crystal, system, method, remark, thermodynamic threshold (T = 0 K) [eV]
gas-phase ion-pair formation e⁻ + IrCp(SMe2) → Ir(SMe2)⁺ + Cp⁻ + e⁻, -, r2SCAN-D4//ωB97X-D3(BJ), not checked against measurements; a ground state's spin is unsure, 8.67
the gas-phase dissociative ionization e⁻ + B(SiCl3)Cl2 → B(SiCl3)Cl⁺ + Cl + 2 e⁻, -, ωB97M-V//ωB97X-D3(BJ), not checked against measurements, 12.29
dissociative ionization of gas-phase BFI2 by electron impact to give BFI⁺ + I + 2e⁻, -, B2GP-PLYP-D3(BJ)//ωB97X-D3(BJ), not checked against measurements, 10.72
dissociative electron attachment to gas-phase AlCl2(OH2) yielding Cl⁻ and AlCl(OH2), -, r2SCAN-D4//ωB97X-D3(BJ), not checked against measurements, 0.28
gas-phase formation of a rearranged NC4H8⁺ ion via e⁻ + GaCl2(NC4H8) → GaCl2 + NC4H8⁺ + 2e⁻, ligand: pyrrolidino, B2GP-PLYP-D3(BJ)//ωB97X-D3(BJ), not checked against measurements, 8.39
gas-phase ion-pair process e⁻ + Hf(NH2)4 → Hf(NH2)3⁺ + NH2⁻ + e⁻, -, CCSD(T)//ωB97X-D3(BJ), not checked against measurements, 9.68
process SiH2ClI(g) + e⁻ → SiH2I(g) + Cl⁺(g) + 2e⁻, -, PBE0-D3(BJ)//ωB97X-D3(BJ), not checked against measurements, 17.46
gas-phase dissociative ionization e⁻ + RhMe(CO) → RhMe⁺ + CO + 2 e⁻, -, B2GP-PLYP-D3(BJ)//ωB97X-D3(BJ), not checked against measurements; spin-contaminated, 10.37
electron-impact fragmentation of SnFBr3 gas into the cation SnFBr2⁺ and the atomic anion Br⁻, -, CCSD(T)//ωB97X-D3(BJ), not checked against measurements, 8.41
the gas-phase dissociative ionization e⁻ + CoCl(CO)3 → CoCl(CO)2⁺ + CO + 2 e⁻, -, r2SCAN-D4//ωB97X-D3(BJ), not checked against measurements; a ground state's spin is unsure, 10.30
gas-phase dissociative ionization e⁻ + TeCl(NEtMe) → Te(NEtMe)⁺ + Cl + 2 e⁻, -, B2GP-PLYP-D3(BJ)//ωB97X-D3(BJ), not checked against measurements; a ground state's spin is unsure, 9.98
gas-phase dissociative ionization e⁻ + BMe(OMe) → B(OMe)⁺ + CH3 + 2 e⁻, -, CCSD(T)//ωB97X-D3(BJ), not checked against measurements, 11.32
process SF4Cl(g) + e⁻ → SF4(g) + Cl⁺(g) + 2e⁻, -, ωB97M-V//ωB97X-D3(BJ), not checked against measurements, 13.15
gas-phase dissociative electron attachment e⁻ + NiMe2 → NiMe + CH3⁻, -, ωB97M-V//ωB97X-D3(BJ), not checked against measurements; a ground state's spin is unsure, 1.76
gas-phase DEA reaction AlH2(SH) + e⁻ → AlH(SH)⁻ + H, -, ωB97M-V//ωB97X-D3(BJ), not checked against measurements, 2.03
dissociative ionization of gas-phase SnCl2Br2 by electron impact to give SnCl2Br⁺ + Br + 2e⁻, -, B2GP-PLYP-D3(BJ)//ωB97X-D3(BJ), not checked against measurements, 11.49
gas-phase dissociative ionization e⁻ + MoO2EtCl → Mo(O)EtCl + O⁺ + 2 e⁻, -, CCSD(T)//ωB97X-D3(BJ), not checked against measurements; a large triples correction; a ground state's spin is unsure, 20.01
SiF⁻ formation from gaseous SiF(NH3) by electron-induced dipolar dissociation with loss of NH3⁺, -, B2GP-PLYP-D3(BJ)//ωB97X-D3(BJ), not checked against measurements, 10.03
dissociative ionization of gas-phase ZrClBr2 by electron impact to give ZrClBr⁺ + Br + 2e⁻, -, PBE0-D3(BJ)//ωB97X-D3(BJ), not checked against measurements, 11.72
process CH2CN(g) + e⁻ → CH2C(g) + N⁺(g) + 2e⁻, parent molecule: cyanomethyl radical, ωB97M-V//ωB97X-D3(BJ), not checked against measurements, 20.90
gas-phase dissociative electron attachment e⁻ + IrCp(CO)(PF3) → IrCp(CO)⁻ + PF3, -, B2GP-PLYP-D3(BJ)//ωB97X-D3(BJ), not checked against measurements, 1.47
gas-phase ion-pair formation e⁻ + Hf(NMe2)2(OMe) → Hf(NMe2)(OMe)⁺ + NMe2⁻ + e⁻, -, B2GP-PLYP-D3(BJ)//ωB97X-D3(BJ), not checked against measurements, 9.14
gas-phase dissociative ionization e⁻ + NbMe3 → NbMe2⁺ + CH3 + 2 e⁻, -, r2SCAN-D4//ωB97X-D3(BJ), not checked against measurements, 9.25
dissociative ionization of gas-phase Te(CF3)Cl by electron impact to give Te(CF3)⁺ + Cl + 2e⁻, -, ωB97M-V//ωB97X-D3(BJ), not checked against measurements, 11.82
the gas-phase dissociative electron attachment e⁻ + BMe2Cl → BMeCl⁻ + CH3, -, CCSD(T)//ωB97X-D3(BJ), not checked against measurements, 3.74
the gas-phase dissociative ionization e⁻ + BFCl → BF⁺ + Cl + 2 e⁻, -, ωB97M-V//ωB97X-D3(BJ), not checked against measurements, 13.84
gas-phase dissociative ionization e⁻ + HfCl4(thf) → HfCl4 + THF⁺ + 2 e⁻, thf: tetrahydrofuran, PBE0-D3(BJ)//ωB97X-D3(BJ), not checked against measurements, 9.96
process SnCl2Br2(g) + e⁻ → SnClBr2(g) + Cl⁺(g) + 2e⁻, -, B2GP-PLYP-D3(BJ)//ωB97X-D3(BJ), not checked against measurements, 16.32
process NbF5(C2H4)(g) + e⁻ → NbF4(C2H4)(g) + F⁺(g) + 2e⁻, -, ωB97M-V//ωB97X-D3(BJ), not checked against measurements, 22.53
electron-impact fragmentation of IrFCl gas into the cation IrF⁺ and the atomic anion Cl⁻, -, B2GP-PLYP-D3(BJ)//ωB97X-D3(BJ), not checked against measurements, 9.97
gas-phase dissociative electron attachment e⁻ + SiH3(SiMe3) → SiH3 + SiMe3⁻, -, r2SCAN-D4//ωB97X-D3(BJ), not checked against measurements, 2.42
gas-phase dissociative ionization e⁻ + W(tBu)F5 → W(tBu)F4⁺ + F + 2 e⁻, -, B2GP-PLYP-D3(BJ)//ωB97X-D3(BJ), not checked against measurements, 12.03